Calculated properties

CdPO3 in P-31m by HSE06 hybrid DFT -> calculated smallest direct gap 3.25 eV